Al10Ni3CoTi2 (space group Amm2, #38)
functional: MACE-MPA-0 (machine-learned potential)
S-wave velocity of the polycrystalline material: 4.298 km/s
θD from elastic constants: 591.2 K

ZnAu2MgBa (space group I-4m2, #119), (100) surface plane, d_slab = 6.5 Å
functional: DFT-PBEsol
calculated bandgap: 0.0 eV